Computed values

the study of a molecule's splitting in DFT (r2SCAN, on a path from the gas that only a learned potential relaxed) predicts that a (111) slab of Sc3Zn3O in #227 (remark: on the ScZn side of (111)) has a kinetic barrier to dissociative adsorption of H2 gas with the r2SCAN meta-GGA of 0 eV.

r2SCAN predicts that a (110) slab of Sc3Ni6Ge2 in #229 (remark: on the ScNiGe side of (110), with the saddle 0.05 eV below the gas) has a kinetic barrier to dissociative adsorption of H2 gas with the r2SCAN meta-GGA of 0 eV.

r2SCAN predicts that a (010) slab of CuBeGaSe3 in #9 (remark: on (010), nearest to Ga and Se) has a kinetic barrier to dissociative adsorption of H2 gas with the r2SCAN meta-GGA of 1.081 eV, a r2SCAN TS energy for H2 dissociation relative to the gas-phase molecule and clean surface of 1.08 eV and a r2SCAN dissociative adsorption energy of H2 (adjacent fragments) of 0.23 eV.

r2SCAN predicts that a (102) slab of Al2BiAs in #122 (remark: on (102), next to Al and Bi) has a kinetic barrier to dissociative adsorption of H2 gas with the r2SCAN meta-GGA of 0.833 eV, a r2SCAN dissociative adsorption energy of H2 (adjacent fragments) of 0.28 eV and a r2SCAN TS energy for H2 dissociation relative to the gas-phase molecule and clean surface of 0.83 eV.